Simulation summary

When an interstitial Na atom in CdMg₃Te₄ (P4̄3m, no. 215) (an ordered alloy) is calculated with HSE06, the closest sodium–cadmium distance, charge state +1 is 3.00 Å.